First-principles data

HISS predicts that an O vacancy with added NH near the interface of amorphous ZrO2 on amorphous Al2O3 (0.1 Å into the amorphous Al2O3 from interface 1) (remark: one site in one model; shallow levels aren't counted) has a stable charge with the Fermi level at the VBM of amorphous ZrO2 of 2 e and a stable charge with the Fermi level at the CBM of amorphous ZrO2 of 0.00 e.